Formula & Symmetry & measured & Functional & Result \\
\hline
ZrVO$_4$ & P2/c, no. 13 & - & r2SCAN with independent particles and HSE06's gap & Abbe number 22.3; spread in the absorption edge across light polarizations 0.09 eV; independent-particle electronic dielectric constant 5.11; photovoltaic efficiency limit for an absorber thickness of 30 nm 0.8 %; abs. coeff. (589 nm) 0.00 per μm \\
cubic perovskite potassium magnesium hydride & - & - & r2SCAN with independent particles and HSE06's gap & Abbe number 26.2; spread in the absorption edge across light polarizations 0.00 eV; independent-particle electronic dielectric constant 3.14; photovoltaic efficiency limit for an absorber thickness of 500 nm 0.0 %; abs. coeff. (589 nm) 0.00 per μm \\
dicalcium stannate (Ca$_2$SnO$_4$) & Pbam, no. 55 & - & r2SCAN with independent particles and HSE06's gap & Abbe number 41.5; spread in the absorption edge across light polarizations 0.19 eV; independent-particle electronic dielectric constant 3.47; photovoltaic efficiency limit for an absorber thickness of 500 nm 0.0 %; abs. coeff. (589 nm) 0.00 per μm \\
ordered In$_{0.75}$Al$_{1.25}$O$_3$ & Ia$\bar{3}$d, no. 230 & - & r2SCAN with independent particles and HSE06's gap & Abbe number 43.4; spread in the absorption edge across light polarizations 0.00 eV; independent-particle electronic dielectric constant 3.40; photovoltaic efficiency limit for an absorber thickness of 500 nm 0.0 %; abs. coeff. (589 nm) 0.00 per μm \\
Sr2GeO4 & P21/c & - & r2SCAN with independent particles and HSE06's gap & Abbe number 50.7; spread in the absorption edge across light polarizations 0.47 eV; independent-particle electronic dielectric constant 3.11; photovoltaic efficiency limit for an absorber thickness of 500 nm 0.0 %; abs. coeff. (589 nm) 0.00 per μm \\
CdZn$_2$S$_3$ & Cc, no. 9 & - & an independent-particle absorption spectrum (r2SCAN, shifted to HSE06's gap) & Abbe number 14.4; threshold energy hν for an absorption coefficient of 1 per micron 2.90 eV; independent-particle birefringence Δn in the long-wavelength limit 0.012; spread in the absorption edge across light polarizations 0.02 eV; static refractive index in the independent-particle approximation 2.29; independent-particle electronic dielectric constant 5.26 \\
KTaOBr4 & C2 & - & r2SCAN with independent particles and HSE06's gap & Abbe number 12.2; spread in the absorption edge across light polarizations 0.30 eV; independent-particle electronic dielectric constant 4.01; photovoltaic efficiency limit for an absorber thickness of 500 nm 1.5 %; abs. coeff. (589 nm) 0.00 per μm \\
strontium yttrium niobate (Sr$_2$YNbO$_6$) & P2$_1$/c, no. 14 & - & r2SCAN with independent particles and HSE06's gap & Abbe number 31.8; spread in the absorption edge across light polarizations 0.03 eV; independent-particle electronic dielectric constant 4.02; photovoltaic efficiency limit for an absorber thickness of 500 nm 0.0 %; abs. coeff. (589 nm) 0.00 per μm \\
Sn$_2$OF$_5$ & C2/m, no. 12 & - & r2SCAN with independent particles and HSE06's gap & Abbe number 24.4; spread in the absorption edge across light polarizations 0.45 eV; independent-particle electronic dielectric constant 2.80; photovoltaic efficiency limit for an absorber thickness of 500 nm 0.0 %; abs. coeff. (589 nm) 0.00 per μm \\
Y$_2$Hf$_2$O$_5$Se$_2$ & I4/mmm, no. 139 & - & r2SCAN with independent particles and HSE06's gap & Abbe number 17.7; spread in the absorption edge across light polarizations 0.76 eV; independent-particle electronic dielectric constant 5.20; photovoltaic efficiency limit for an absorber thickness of 500 nm 2.8 %; abs. coeff. (589 nm) 0.00 per μm \\
monoclinic gadolinium molybdate & - & - & r2SCAN+U with independent particles and r2SCAN+U's gap & Abbe number 16.3; spread in the absorption edge across light polarizations 0.03 eV; independent-particle electronic dielectric constant 4.93; abs. coeff. (589 nm) 0.00 per μm; photovoltaic efficiency limit for an absorber thickness of 30 nm 0.1 % \\
LiNbO3-type zinc tin trioxide & - & - & r2SCAN with independent particles and HSE06's gap & Abbe number 29.2; spread in the absorption edge across light polarizations 0.10 eV; independent-particle electronic dielectric constant 3.90; photovoltaic efficiency limit for an absorber thickness of 500 nm 0.8 %; abs. coeff. (589 nm) 0.00 per μm \\
rock-salt MgS & Fm-3m & electronic permittivity 5.11 (rock-salt) & r2SCAN with independent particles and HSE06's gap & Abbe number 24.3; spread in the absorption edge across light polarizations 0.00 eV; independent-particle electronic dielectric constant 5.05; photovoltaic efficiency limit for an absorber thickness of 500 nm 0.0 %; abs. coeff. (589 nm) 0.00 per μm \\
Al$_4$C$_2$SeS & P3m1, no. 156 & - & r2SCAN with independent particles and HSE06's gap & Abbe number 20.4; spread in the absorption edge across light polarizations 0.71 eV; independent-particle electronic dielectric constant 5.86; photovoltaic efficiency limit for an absorber thickness of 500 nm 0.0 %; abs. coeff. (589 nm) 0.00 per μm \\
Mn4Ta2O9 & P-3c1 & - & r2SCAN with independent particles and HSE06's gap & Abbe number 24.7; spread in the absorption edge across light polarizations 0.14 eV; independent-particle electronic dielectric constant 4.45; photovoltaic efficiency limit for an absorber thickness of 30 nm 0.0 %; abs. coeff. (589 nm) 0.00 per μm \\
ordered Mg$_{0.5}$Zn$_{0.5}$S & P$\bar{4}$m2, no. 115 & - & r2SCAN with independent particles and HSE06's gap & Abbe number 21.8; spread in the absorption edge across light polarizations 0.00 eV; independent-particle electronic dielectric constant 4.50; photovoltaic efficiency limit for an absorber thickness of 500 nm 0.2 %; abs. coeff. (589 nm) 0.00 per μm \\